| formula | symmetry | theory | N(E) within ~0.4 eV of EF [states/eV per atom] |
|---|---|---|---|
| Ti4SnBiN2 | P-6m2 | OFR2 | 0.589 |
| Hf2Pd | Fd-3m | r2SCAN+SOC | 0.870 |